Simulation summary

[HISS] Ti6CuTe2 (P-62m), (10-10) surface, 12.2 Å film: theoretical bandgap = 0.00 eV
[DFT-r2SCAN] BiPbCsCl6(11-20) (P312), 14.6 Å slab: theoretical bandgap = 3.92 eV
[DFT-r2SCAN] Sn2Pb3Se5(11-20) (R-3m), 8.5 Å slab: theoretical bandgap = 1.09 eV
[DFT-r2SCAN] CuTlF3 (I4/mcm): theoretical bandgap = 0.00 eV
[LAK] Ga3YLa2N6 (C2): theoretical bandgap = 3.31 eV
[DFT-HSE06] BiCuCa, (110)-oriented film, ≈9 Å thick, Ca → Mg substitution at the outermost Ca sites: theoretical bandgap = 0.25 eV
[DFT-HSE06] monoclinic CoGeO3(001), 9.9 Å slab: theoretical bandgap = 3.18 eV
[DFT-HSE06] RhPt4Al5 (P4/m), (110) surface, 9.5 Å film: theoretical bandgap = 0.00 eV
[DFT-HSE06] SmSeO3Cl(010) (Pnma), 7.1 Å slab: theoretical bandgap = 3.57 eV
[DFT-PBEsol] BaIrGe (P4/nmm), (100) surface, 6.3 Å film: theoretical bandgap = 0.00 eV
[DFT-r2SCAN] AlGa4Sb5(100) (I-4), 4.8 Å slab: theoretical bandgap = 0.25 eV; vs observed: Al0.2Ga0.8Sb (alloy, F-43m): band gap 0.94 eV (300 K, cast ingot, p-type 8.6e17 to 2.8e18 cm-3, optical)
[TASK] Ru3Cr(100) (Imm2), 8.0 Å slab: theoretical bandgap = 0.00 eV
[MS-B86bl] OsMgO4(010) (Cmmm), 9.7 Å slab: theoretical bandgap = 0.00 eV
[DFT-PBEsol] SnSrF6 (Fm-3m): theoretical bandgap = 5.71 eV
[DFT-HSE06] Pt2B, (010)-oriented film, with a thickness of about 8 Å: theoretical bandgap = 0.00 eV
[TASK] Os2WCr5S8 (P1): theoretical bandgap = 0.00 eV
[DFT-HSE06] Sc4AsTe3 (I4/mmm): theoretical bandgap = 0.00 eV
[DFT-r2SCAN] HgAg2GeS3Se(010) (Cm), 15.9 Å slab: theoretical bandgap = 1.09 eV
[DFT-HSE06] L21 CuNi2Sb(110), 8.3 Å slab: theoretical bandgap = 0.00 eV
[HSE12] Mg4IrPdIn2 (P-6m2): theoretical bandgap = 0.00 eV
[HSE06+D3(BJ)] SnTiSe2Te2 (P2/m), atomically thin sheet, 2-layer stack: theoretical bandgap = 0.00 eV
[PBEsol+DMFT] Au2PdTi (Pmmn): theoretical bandgap = 0.00 eV
[DFT-PBEsol] Mg2GaAl2 (P2/m), (100) surface, 13.0 Å film: theoretical bandgap = 0.00 eV
[DFT-HSE06] MnGe4Se5, (100)-oriented film, ≈9 Å thick, Ge → Sn substitution at the outermost Ge sites: theoretical bandgap = 1.11 eV
[DFT-r2SCAN] ZnRuSrP(100) (P4/nmm), 11.8 Å slab: theoretical bandgap = 0.00 eV
[DFT-HSE06] NiPt2Cs2Se4(110) (Fmmm), 5.7 Å slab: theoretical bandgap = 0.58 eV
[DFT-HSE06] Cu2SiSe4(101) (I-42m), 4.7 Å slab: theoretical bandgap = 0.00 eV
[N12-SX] PbInClI2 (Cmcm), atomically thin sheet, 2-layer stack: theoretical bandgap = 3.00 eV
[DFT-HSE06] In2NiDy(001) (Cmcm), 3.7 Å slab: theoretical bandgap = 0.00 eV
[vdW-DF3-opt1] Zn2CaSr3(110) (P4/mmm), 5.5 Å slab: theoretical bandgap = 0.00 eV
[HSE06+D3(BJ)] rhombohedral WS2: theoretical bandgap = 1.59 eV; vs observed: optical gap 2.07 eV (3R)
[DFT-HSE06] Au3Ge2(100) (P-1), 9.8 Å slab: theoretical bandgap = 0.00 eV